Calculated properties

formula & system & theory & remark & result \\
\hline
β-Ga2O3 (C2/m) containing Se_O defects at 6.3×10²⁰ cm⁻³ (1.11% of all O sites) & neutral-dopant supercell, site adjacent to 3 Ga atoms (1 on tetrahedral sites), cell held at the pristine r2SCAN lattice, spin-orbit coupling omitted & r²SCAN & not checked against measurements & calculated Ē_IB − E_VBM of the lowest in-gap impurity band 0.21 eV; calculated bottom of the lowest impurity band in the gap, above the valence band edge 0.19 eV; calculated top of the lowest impurity band in the gap above the valence band edge 0.24 eV; occupation of the lowest impurity band in the band gap 100 %; selenium share of the lowest impurity-derived band in the band gap 22 %; weight on atoms neighboring Se of the lowest impurity band in the band gap 8 % \\
4H-SiC:Mg (P63mc, [Mg] = 1.3×10²¹ cm⁻³, 2.78% of C sites) & periodic array of neutral dopants, site beside 4 Si (quasi-cubic), at the undoped r2SCAN lattice, site symmetry 1, no spin-orbit coupling & r²SCAN & not checked against measurements; another form is close in energy, and other methods may prefer it & calculated Ē_IB − E_VBM of the lowest in-gap impurity band 1.48 eV; calculated bottom of the lowest impurity band in the gap, above the valence band edge 1.25 eV; calculated top of the lowest impurity band in the gap above the valence band edge 1.64 eV; occupation of the lowest impurity band in the band gap 100 %; magnesium share of the lowest impurity-derived band in the band gap 5 %; weight on atoms neighboring Mg of the lowest impurity band in the band gap 41 % \\